Simulation summary

α-cristobalite SiO2(101) with 4.9 single silanols per nm², C atom (in C16H36MgN4; bonded to 2 N and C; one of 2 alike) of reacted bis(N,N'-diisopropylacetamidinato)magnesium (turned into C16H36MgN4 (with H2 from the slab, on O)), coverage 0.61 per nm²; r2SCAN on r2SCAN+rVV10 geometries (remark: other products may be lower); Q_Bader of C (ground state) 1.22 e; Bader charge on C in the core-hole state, including the charge of the hole -0.17 e; core-hole-induced increase in the adsorbate's Bader electron count (overestimates CT) 0.09; spread of the C 1s initial-state shifts across like atoms (highest minus lowest) 0.25 eV